Simulation summary

compound & space group & case & theory & remark & result \\
\hline
cubic C & Fd-3m & Mg–vacancy pair, net spin 2 μB at charge -2 and 1 μB at charge -3 & HISS & an unsure charge correction; such values missed their lab check & vertical PL energy, conduction band electron captured by the defect at q = -2 1.31 eV; vertical electron photoionization energy of the defect in charge state -3 1.57 eV; vertical luminescence energy for valence-band hole capture, initial defect charge -3 4.45 eV; E_opt (vertical), hole photoionization to the valence band from charge -2 4.71 eV \\
c-Si & - & N on a lattice site adjacent to C at an interstitial site, net spin 0 μB at charge +1 and 1 μB at charge 0 & hybrid DFT (HSE06) & such energies were too low in their lab check & vertical PL energy, conduction band electron captured by the defect at q = +1 0.54 eV; vertical electron photoionization energy of the defect in charge state 0 0.95 eV; vertical luminescence energy for valence-band hole capture, initial defect charge 0 0.19 eV; E_opt (vertical), hole photoionization to the valence band from charge +1 0.60 eV \\
ordered Hf0.5Zr0.5O2 & Pc & Zn-on-Hf substitution, net spin 1 μB at charge -1 and 0 μB at charge -2 & DD-r2SCAN & one charge is never the lowest (negative U); the host also self-traps holes; such values missed their lab check & vertical luminescence energy for valence-band hole capture, initial defect charge -2 0.28 eV; E_opt (vertical), hole photoionization to the valence band from charge -1 2.92 eV \\
cubic Y2O3 & Ia-3 & missing Y atom, on the Y site with 6 O neighbours at a mean 2.28 Å, net spin 1 μB at charge -2 and 0 μB at charge -3 & hybrid DFT (HSE06) & one charge is never the lowest (negative U); such energies were too low in their lab check & vertical PL energy, conduction band electron captured by the defect at q = -2 2.74 eV; vertical electron photoionization energy of the defect in charge state -3 5.04 eV \\
monoclinic ZrO2 & - & Zr interstitial, net spin 1 μB at charge +1 and 0 μB at charge 0 & HISS & the host also self-traps holes; such values missed their lab check & vertical luminescence energy for valence-band hole capture, initial defect charge 0 4.71 eV; E_opt (vertical), hole photoionization to the valence band from charge +1 6.01 eV \\
alpha-quartz SiO2 & - & Ge-on-Si substitution adjacent to a missing O atom, net spin 1 μB at charge +1 and 0 μB at charge 0, in a metastable form at charge +1 & HISS & one charge is never the lowest (negative U); such values missed their lab check & vertical PL energy, conduction band electron captured by the defect at q = +1 4.71 eV; E_opt (vertical), hole photoionization to the valence band from charge +1 4.27 eV \\
m-HfO2 & - & Y-on-Hf substitution adjacent to H at an interstitial site, net spin 1 μB at charge -1 and 0 μB at charge -2, in a metastable form at charge -1 & hybrid DFT (HSE06) & one charge is never the lowest (negative U); the pair isn't bound at some charges; the host also self-traps holes; such energies were too low in their lab check & vertical luminescence energy for valence-band hole capture, initial defect charge -2 1.15 eV; E_opt (vertical), hole photoionization to the valence band from charge -1 4.88 eV \\
anatase (TiO2) & - & Bi-on-Ti substitution, net spin 1 μB at charge 0 and 0 μB at charge -1 & DD-r2SCAN & one charge is never the lowest (negative U); the host also self-traps holes; such values missed their lab check & vertical luminescence energy for valence-band hole capture, initial defect charge -1 1.63 eV; E_opt (vertical), hole photoionization to the valence band from charge 0 3.45 eV \\
zircon-type ZrSiO4 & - & N-on-O substitution, net spin 1 μB at charge +2 and 0 μB at charge +1, in a metastable form at charge +2 & HISS & one charge is never the lowest (negative U); the same atoms are lower as another defect; such values missed their lab check & vertical PL energy, conduction band electron captured by the defect at q = +2 4.25 eV; vertical electron photoionization energy of the defect in charge state +1 7.33 eV; vertical luminescence energy for valence-band hole capture, initial defect charge +1 0.09 eV; E_opt (vertical), hole photoionization to the valence band from charge +2 3.17 eV \\
monoclinic Ga2O3 & - & C-on-O substitution adjacent to H at an interstitial site, on the O site with 3 Ga neighbours at a mean 1.91 Å, net spin 0 μB at charge +3 and 1 μB at charge +2, in a metastable form at charge +3 & hybrid DFT (HSE06) & it has rearranged away from the named sites; one charge is never the lowest (negative U); the host also self-traps holes; such energies were too low in their lab check & vertical luminescence energy for valence-band hole capture, initial defect charge +2 0.30 eV; E_opt (vertical), hole photoionization to the valence band from charge +3 3.52 eV \\
zinc-blende Si0.5Ge0.5 & F-43m & Cu-on-Si substitution, an ordered alloy, net spin 1 μB at charge 0 and 0 μB at charge -1 & DD-r2SCAN & the spin is unsure; a lower electronic state was found; such values missed their lab check & vertical PL energy, conduction band electron captured by the defect at q = 0 0.59 eV; E_opt (vertical), hole photoionization to the valence band from charge 0 0.50 eV \\
alpha-Al2O3 & R-3c & C-on-Al substitution adjacent to a missing O atom, net spin 1 μB at charge +2 and 0 μB at charge +1 & hybrid DFT (HSE06) & one charge is never the lowest (negative U); a lower electronic state was found; such energies were too low in their lab check & vertical PL energy, conduction band electron captured by the defect at q = +2 2.16 eV; vertical electron photoionization energy of the defect in charge state +1 7.86 eV; vertical luminescence energy for valence-band hole capture, initial defect charge +1 0.25 eV; E_opt (vertical), hole photoionization to the valence band from charge +2 5.95 eV \\